formula & symmetry & system & theory & remark & result \\
\hline
Ti20PtCu16P24Te8 & P-3m1 & (0001) surface & r²SCAN & on (0001), next to Pt & energy of dissociatively adsorbed H2O with adjacent fragments, using the r²SCAN functional 0.42 eV \\
Ru5WSc2B2 & P4/mbm, #127 & (310) slab & r²SCAN & - & surface energy 2.7 J/m2 \\
CO2TeF6 & P2/m, #10 & - & r2SCAN+rVV10 & - & energy gain upon hole self-trapping 0.37 eV; separation between the STH level and the top of the valence band 1.21 eV \\
PdRuHf2As2 & I-42d, #122 & - & r²SCAN & - & formation enthalpy -0.8 eV per atom \\
WSi2N4 & P63/mmc, #194 & (0001) slab & r2SCAN+rVV10 & - & surface energy 0.2 J/m2 \\
AuSbTe & P213 & - & r²SCAN & - & average volume per atom 27 Å^3/atom \\
Cs2La2Ta3NbO14 & Cm & - & HSE & - & calculated band gap including spin-orbit coupling 3.50 eV \\
Cu2K4Te2S & P-1, #2 & (101) slab & r²SCAN & - & surface energy 0.2 J/m2 \\